DFT results

Calculations on Ga substituting for Ti in a sheet of HfTiSSe3 (1 in 6) with r²SCAN+D3(BJ)-ATM (remark: doubtful: it includes the strain energy of another functional's geometry) yield a substitution energy of 3.15 eV.

With DFT (PBEsol), we obtain for Si substituting for N (site 2 of 6) in In2GaAl3N6 [Pm] (4.17% Si) a computed energy of the lowest unoccupied state relative to the highest occupied state of 0.165 eV.

Calculations on the (10-10) surface of Ca2HfIr3 [P63/mmc] (9.8 Å film) with vdW-DF-C09 yield a WF of 2.62 eV.

With DFT (r2SCAN), we obtain for a neutral Ir vacancy in Ru4Ir [R-3m] (35-atom cell, Ru-rich) an E_f of 2.75 eV.

Calculations on CoNiCuAl₂ [P3m1, #156] with DFT (PBEsol) yield a minimum optical phonon frequency ω_min at the Γ point (imaginary modes negative) of 144.1 cm⁻¹.

With N12, we obtain for a (11-20) slab of CaMg₂S₃ [P-3m1, #164] (9.4 Å thick layer) an ionization energy of 4.47 eV.

With BEEF-vdW, we obtain for Hf3Ni4Ge2Si2 [C2/m] a near-Fermi-level density of states (DOS, window half-width ≈ 0.4 eV) of 0.371 states/eV per atom.

Calculations on CdHg₂SeTe₂ [C2, #5] with DFT (PBEsol) yield a lattice constant a of 6.372 Å, a lattice parameter b of 19.13 Å and a c of 4.501 Å.

Calculations on an I-on-Se substitution (site 3 of 4) in 6R-tantalum(IV) selenide [R3m, #160] (1/16 substitution) with DFT-LDA yield a near-Fermi-level density of states (DOS, window half-width ≈ 0.4 eV) of 0.470 states/eV per atom.

Calculations on a neutral Hf-on-Ti antisite in Hf2TiC3 [P-3m1] (48-atom cell, from the pure elements) with DFT (r2SCAN) yield an E_f of -0.26 eV.

With hybrid DFT (HSE06), we obtain for Ba₄Ca₈Al₃Pb [Cm, #8] a near-Fermi-level density of states (DOS, window half-width ≈ 0.4 eV) of 0.655 states/eV per atom.

With DFT (r2SCAN), we obtain for a Ru-on-In substitution (next to 4 P) in In₄NP₃ [Amm2, #38] (1/16 substitution) a substitution energy of 0.43 eV.